First-principles data

Task: estimate the ωB97M-V//ωB97X-D3(BJ) result for gaseous Al(OH2) (name: aquaaluminium) (remark: a structure keeps a stray imaginary mode).
Answer: Al 3p share of the orbital emptied by vertical ionization 95 %, share of the orbital emptied by vertical ionization that lies outside the free atoms' occupied shells 5 % and root-mean-square radius of the orbital emptied by vertical ionization 2.2 Å

Task: estimate the PBE0-D3(BJ)//ωB97X-D3(BJ) result for electron-induced heterolytic cleavage of gas-phase Hf(NCO) into the Hf cation and the NCO anion (remark: not checked against measurements; an atom's spin-orbit lowering may be too small).
Answer: thermochemical threshold energy at 0 K 8.40 eV

Task: estimate the r²SCAN on HSE06 geometries result for C on N's site next to a vacancy of N in wurtzite AlN (P63mc) (charge +1, spin 1/2, about Cs symmetry, nucleus: Al with 4 N at 1.87 to 1.91 Å, 2.98 Å from the atom with the most spin, mean of 2 alike).
Answer: net spin on the atom (in its Voronoi cell) 0.003 electrons

Task: estimate the CCSD(T)//ωB97X-D3(BJ) result for gaseous RuMeCl3 (name: trichloro(methyl)ruthenium) (remark: not checked against measurements; a ground state's spin is unsure; spin-contaminated).
Answer: vertical electron affinity 2.47 eV

Q: What does r²SCAN+rVV10 give for perovskite CaTiO3 with 1 Y for Ti and 1 Ta for Ti in 8 formula units (lowest arrangement found, stress-free, space group P1) (remark: not checked against measurements)?
A: The calculated band gap is 2.83 eV.

Task: estimate the r²SCAN with semicore states result for a Zn atom (bonded to 4 O at 1.87 to 2.15 Å) in non-crystalline InGaZnO4 (pristine, quenched model 1) (remark: such values missed their lab check; a learned potential made the glass).
Answer: quadrupole coupling C_Q of ⁶⁷Zn 33.3 MHz

Task: estimate the DFT (r2SCAN) result for a missing Si atom next to H at an interstitial site in tetragonal zirconium silicate (ZrSiO4) (I4_1/amd, #141) (lowest-energy configuration for each charge state) (remark: not checked against measurements).
Answer: relaxation volume (charge -3, Fermi level at the valence band top) 9.4 Å³, relaxation volume (charge -3, Fermi level at the conduction band bottom) -3.9 Å³, slope of the formation energy with tensile biaxial strain in the (001) plane (charge -3, Fermi level at the valence band top) -104 meV/%, slope of the formation energy with tensile strain under uniaxial stress along [100] (charge -3, Fermi level at the valence band top, minimum over orientations) -61 meV/% and slope of the formation energy with tensile strain under uniaxial stress along [100] (charge -3, Fermi level at the valence band top, maximum over orientations) -38 meV/%

Q: What does r²SCAN with HSE06 band edges give for a Ga atom occupying a Si lattice site in orthorhombic silicon carbodiimide nitride (Si2CN4) (Aea2, #41) (remark: a further charge may be stable; this method missed its lab check)?
A: The highest stable charge is 0.00 e and the lowest stable charge is -1 e.

Task: estimate the binary-encounter-Bethe (BEB) theory on Hartree-Fock orbitals with an ωB97M-V threshold result for gaseous Fe(C2Me2)(CO)3 (name: (2-butyne)tricarbonyliron) (remark: not checked against measurements; its ionization threshold is unsure; Hartree-Fock's electronic state may differ from DFT's).
Answer: peak total electron-impact ionization cross section 19.8 Å² and electron energy at the peak of the ionization cross section 90 eV

Task: estimate the optB88-vdW//rev-vdW-DF2 result for scission of surface-bound Ni(PF3)2 into surface-bound Ni(PF3) and PF3 on the Al/Ni termination of NiAl(110) (remark: this method puts whole depositions too far uphill).
Answer: reaction energy (each species adsorbed separately) 0.37 eV

Q: What does RPBE ΔSCF on r²SCAN+rVV10 geometries give for an N atom (bonded to 2 C and Si; one of 3 alike) of intact adsorbed SiH(NMe2)3 on Ru(0001) with a quarter monolayer of atomic oxygen adsorbed at hcp hollows in a (2×2) arrangement (adsorbed at an areal density of 0.99/nm²) (remark: not checked against measurements; at best metastable, as a reacted form is lower)?
A: The core-level N 1s binding-energy shift (relative to N bonded to 2 C and Si in gaseous SiH(NMe2)3, after adding the adsorbate-free surface's work function) is 0.31 eV.

Q: What does ωB97M-V/SMD//B3LYP-D4 with no outer waters give for the substitution of NH3 for H2O in aqueous [Fe(NH3)5(H2O)]²⁺ to form [Fe(NH3)6]²⁺ (remark: this method missed its lab check; the method's mean absolute error on like measurements is 8.1 log units)?
A: The log10 of the binding constant at 25 °C is 1.4 and the standard Gibbs energy of reaction at 25 °C is -7.7 kJ/mol.

Task: estimate the B2GP-PLYP-D3(BJ)//ωB97X-D3(BJ) result for the gas-phase dissociation Pd(allyl)H → PdH + allyl (remark: not checked against measurements).
Answer: bond dissociation energy at 0 K 2.37 eV

Task: estimate the DD-r²SCAN result for a Sn atom occupying a Ga lattice site next to a native O interstitial in monoclinic gallium oxide (lowest-energy configuration for each charge state) (remark: not checked against measurements).
Answer: relaxation volume (charge -1, Fermi level at the valence band top) 12.1 Å³, relaxation volume (charge -1, Fermi level at the conduction band bottom) 4.9 Å³, slope of the formation energy with tensile biaxial strain in the (001) plane (charge -1, Fermi level at the valence band top) -181 meV/% and slope of the formation energy with tensile strain under uniaxial stress along [100] (charge -1, Fermi level at the valence band top) 65 meV/%

Q: What does rev-vdW-DF2//r²SCAN+rVV10 give for the reaction SiH3(g) + H* → SiH4(g) (abstraction by a radical) at a surface Si atom on H-Si(111) surface (1.15 nm² surface cell) (remark: r2SCAN+rVV10 missed its lab check on barriers; no saddle was found)?
A: The overall barrier (largest rise from any state to a later one, desorption included) is 0.17 eV.

Q: What does scalar-relativistic r²SCAN give for a pair of neutral V and Zr atoms in vacuum (lowest-energy spin-unrestricted solution found)?
A: The expectation value of S² (2 Å apart) is 4.05.